With r2SCAN, harmonic, we obtain for Ti7AgAl24 [P4/mmm, no. 123] a minimum optical phonon frequency at q = 0 (r2SCAN, imaginary given as negative) of 67 cm-1, an ω_max(Γ) (r2SCAN, no LO-TO splitting) of 378 cm-1, a r2SCAN minimum phonon frequency ω_min over cell-doubling modes (< 0 if imaginary) of 60 cm-1, a r2SCAN most negative phonon frequency (0 if no imaginary modes) of 0 cm-1, a maximum phonon wavenumber at the r2SCAN level of 383 cm-1 and a phonon DOS centroid (r2SCAN) of 255 cm-1. With HSE06, we obtain for Fe2Ga2Se5 [C2/m, no. 12] a theoretical minimum direct band gap of 1.33 eV. Calculations on Li12Fe3Sn(HPO4)4(PO4)4 [P-1, no. 2] with r2SCAN+U yield a K0 of 70 GPa. Calculations on DyCdIn [P-62m, no. 189] with r²SCAN yield a G of 44 GPa and a tensile modulus of 109 GPa. Calculations on Ca24Co5InO36 [P-3, no. 147] with HSE06 yield a formation energy of -2.44 eV atom⁻¹. With r²SCAN, we obtain for TlBeAsO4 [Pna21, no. 33] a cell volume per atom of 14.3 Å³ per atom. Calculations on Fe8TaO4(PO4)7 [P1, no. 1] with r2SCAN+U yield a theoretical VBM–CBM gap of 3.05 eV. Calculations on CaSnGeO5 [P-1, no. 2] with r²SCAN yield a K0 of 115 GPa. With HSEsol, we obtain for InNbO3 [R-3, no. 148] a theoretical VBM–CBM gap of 1.43 eV. With r2SCAN+D4, we obtain for Er2AsCl2 [P-3m1, no. 164] a formation energy of -2.20 eV atom⁻¹. With r2SCAN+rVV10, we obtain for ErUTe4 [Imm2, no. 44] a theoretical density of 8.39 g cm⁻³, a decomposition energy (negative if stable) of 8 meV/atom and a density of states at the Fermi energy of 0.46 per eV per atom. With LDA, we obtain for YAu2Si2 [I4/mmm, no. 139] a formation energy of -0.66 eV atom⁻¹. Calculations on a Na2SrI4(110) slab [Cmmm, no. 65] with r2SCAN+rVV10 yield a valence band maximum below the vacuum level of 5.66 eV. With r²SCAN, we obtain for AgIn31S32 [Cm, no. 8] a magnetic moment of 0.00 Bohr magnetons per atom. With r²SCAN, we obtain for a BaMg10Al2(010) slab [Fmmm, no. 69] a workfunction of 2.94 eV. Calculations on VCrAlC [P-3m1] with r²SCAN yield a maximum on-site magnetic moment of 1.33 μB, a spontaneous magnetization of 0.00 T, an abs(P(EF)) of 0.00 % and a ferromagnetic stabilization energy relative to the lowest competing magnetic order of -120 meV per magnetic atom.